Formula	Space group	Method	Volume per atom [Å³/atom]
LiCrMo2O8	P-1	r2SCAN+U	13.0
URb3I2Cl6	C2/m, no. 12	r2SCAN+U	40.0
ZrNbCo	Fddd	r2SCAN	16.6
Ni5NbP6O24	R3, no. 146	r2SCAN+U	12.0